DFT results

PBEsol gives tetragonal CrMnAl in I4mm an elastic stiffness c13 of 147.6 GPa, an elastic stiffness c33 of 310.2 GPa, an elastic stiffness c44 of 154.7 GPa, a Poisson's ratio (Voigt–Reuss–Hill average) of 0.230, a polycrystalline longitudinal sound velocity of 7.946 km/s and a shear sound speed (polycrystalline) of 4.708 km/s.